Calculated properties

When an fcc Cu bicrystal with substitutional Ru at its Σ5 (310)[001] symmetric tilt boundary (40-site bicrystal (narrowest width 3.6 Å, GBs 12 Å apart) with one Ru per 0.20 nm² of GB, stretched normal to the GB plane at 0 K with the lateral cell vectors frozen, strain defined with respect to the clean GB cell's length) is calculated with r²SCAN, the distance between the Cu-Ru neighbours that the load stretches most (at the highest stress) is 3.89 Å, the radius of the biggest void at the stress peak, to the nearest nucleus is 2.2 Å and the largest lateral slip between neighbouring atoms at the highest stress is 0.5 Å.